Simulation summary

| Crystal | Case | Functional | Remark | Zn 2p3/2 core-level shift with respect to the substrate line [eV] | Zn 2p3/2 initial-state shift vs. the substrate line [eV] | Final-state contribution to the Zn 2p3/2 core-level shift relative to the substrate peak [eV] |
|---|---|---|---|---|---|---|
| a-InGaZnO4 functionalized with OH at 6.9 groups/nm² | surface Zn atom (bonded to 4 O; 1.9 Å below the adsorbate-free surface's top heavy atom) beside reacted TaCl5 (split into Cl4Ta (on In and O) and Cl (on Ga)), surface coverage 0.86 nm⁻² | r²SCAN ΔSCF on r²SCAN+rVV10 geometries | its lab check passed, but had no case like this; one small patch, and a learned potential made the glass; the surface is metastable, as it has a lower form; other products may be lower | 0.36 | 0.23 | 0.13 |